Computed values

With PET-OMat-S (machine-learned potential), we obtain for Nb5Bi (space group Cmmm) (remark: without LO-TO splitting) a highest phonon wavenumber at q = 0 (without LO–TO splitting) of 215 1/cm.
Calculations on Li2HCl (space group R-3m) (+1% biaxial strain in the (0001) plane) with WC (remark: without LO-TO splitting) yield a highest phonon wavenumber at q = 0 (without LO–TO splitting) of 742 1/cm.
With EAM (force field), we obtain for Ti3Au (space group Pm-3m) (on the lattice of Ti3Cu) (remark: without LO-TO splitting) a highest phonon wavenumber at q = 0 (without LO–TO splitting) of 309 1/cm.
Calculations on Pt2Tl3 (space group P-3m1) with PET-OMat-S (machine-learned potential) (remark: without LO-TO splitting) yield a highest phonon wavenumber at q = 0 (without LO–TO splitting) of 128 1/cm.
With PET-OMat-S (machine-learned potential), we obtain for Hf5MoC4N2 (space group C2/m) (remark: without LO-TO splitting) a highest phonon wavenumber at q = 0 (without LO–TO splitting) of 699 1/cm.
Calculations on IrRuO3 (space group Pm-3m) with BEEF-vdW (remark: doubtful; without LO-TO splitting) yield a highest phonon wavenumber at q = 0 (without LO–TO splitting) of 517 1/cm.
With PET-OMat-S (machine-learned potential), we obtain for Pt5Ag3 (space group Amm2) (remark: without LO-TO splitting) a highest phonon wavenumber at q = 0 (without LO–TO splitting) of 183 1/cm.
With MACE-MPA-0 (machine-learned potential), we obtain for Ni2PdIn2 (space group P3m1) (remark: without LO-TO splitting) a highest phonon wavenumber at q = 0 (without LO–TO splitting) of 228 1/cm.
With PET-OMAD-S (machine-learned potential), we obtain for Zn3AsCl3 (space group Pm) (remark: without LO-TO splitting) a highest phonon wavenumber at q = 0 (without LO–TO splitting) of 305 1/cm.
With PET-OMat-S (machine-learned potential), we obtain for Ba2CrNbO6 (space group Fm-3m) (remark: not the ground state; without LO-TO splitting) a highest phonon wavenumber at q = 0 (without LO–TO splitting) of 738 1/cm.
With BEEF-vdW, we obtain for CoPt2Cu (space group P4/mmm) (remark: without LO-TO splitting) a highest phonon wavenumber at q = 0 (without LO–TO splitting) of 237 1/cm.
Calculations on V11Cr (space group Cmmm) with PET-OMat-S (machine-learned potential) (remark: without LO-TO splitting) yield a highest phonon wavenumber at q = 0 (without LO–TO splitting) of 271 1/cm.
Calculations on Zr3NbCN3 (space group Amm2) with HSE (remark: without LO-TO splitting) yield a highest phonon wavenumber at q = 0 (without LO–TO splitting) of 653 1/cm.
Calculations on C4H7BrINS2 (space group Cc) (at 12 GPa) with rVV10 (remark: without LO-TO splitting) yield a highest phonon wavenumber at q = 0 (without LO–TO splitting) of 3169 1/cm.
With PET-MAD-S 1.6+D3(BJ) (machine-learned potential), we obtain for C8H7NO2 (space group P21) (at 1 GPa) (remark: without LO-TO splitting) a highest phonon wavenumber at q = 0 (without LO–TO splitting) of 3406 1/cm.
With GGA-PBEsol, we obtain for RbHgTlCl6 (space group P312) (remark: without LO-TO splitting) a highest phonon wavenumber at q = 0 (without LO–TO splitting) of 241 1/cm.
Calculations on Fe2Co3Pt2Ni (space group Amm2) with PET-OMat-S (machine-learned potential) (remark: without LO-TO splitting) yield a highest phonon wavenumber at q = 0 (without LO–TO splitting) of 296 1/cm.
With GGA-PBEsol, we obtain for MgHg5S6 (space group C222) (remark: without LO-TO splitting) a highest phonon wavenumber at q = 0 (without LO–TO splitting) of 336 1/cm.
With EAM (force field), we obtain for FeCo2Ni (space group I4/mmm) (remark: without LO-TO splitting) a highest phonon wavenumber at q = 0 (without LO–TO splitting) of 312 1/cm.
Calculations on RhPtCuAl3 (space group Pmm2) with PET-OMat-S (machine-learned potential) (remark: without LO-TO splitting) yield a highest phonon wavenumber at q = 0 (without LO–TO splitting) of 383 1/cm.
Calculations on GaBiTe2 (space group R-3m) with MACE-MPA-0 (machine-learned potential) (remark: without LO-TO splitting) yield a highest phonon wavenumber at q = 0 (without LO–TO splitting) of 108 1/cm.
With MACE-MPA-0 (machine-learned potential), we obtain for Ni3AgCu2 (space group P3m1) (remark: without LO-TO splitting) a highest phonon wavenumber at q = 0 (without LO–TO splitting) of 260 1/cm.
With SevenNet-l3i5 (machine-learned potential), we obtain for CaSn2O5 (space group C2/c) (remark: without LO-TO splitting) a highest phonon wavenumber at q = 0 (without LO–TO splitting) of 735 1/cm.
Calculations on BAl6N6Sb (space group R3m) with MACE-MPA-0 (machine-learned potential) (remark: without LO-TO splitting) yield a highest phonon wavenumber at q = 0 (without LO–TO splitting) of 1055 1/cm.